First-principles data

* ZrFe2Sn (Fm-3m): WC polycrystalline shear modulus in the Voigt-Reuss-Hill approximation 106.0 GPa, Young's modulus (Voigt–Reuss–Hill average) 268.2 GPa, second-order elastic constant C11 333.2 GPa, second-order elastic constant C12 118.1 GPa, second-order elastic constant C44 105.0 GPa, Poisson's ratio (Voigt–Reuss–Hill average) 0.265
* cubic Rb2MgCdF6 (No. 225), (001)-plane biaxial strain: +2%, cell clamped out of plane: HLE16 m_e* 0.84 m_e